Simulation summary

Compound & System & Theory & Remark & Quadrupole coupling C_Q of ¹⁷O [MHz] \\
\hline
amorphous InGaZnO4 of low density (5.24 g/cm³) & O atom (bonded to 1 Ga and 3 Zn; 3.21 Å from the defect) at interstitial H (charge +1; as a hydroxyl; nearest metals Zn at 2.4 Å, In at 2.6 Å, Zn at 2.6 Å, Zn at 2.8 Å and In at 2.9 Å) & LAK on r2SCAN geometries & such values missed their lab check; a learned potential made the glass & 3.06 \\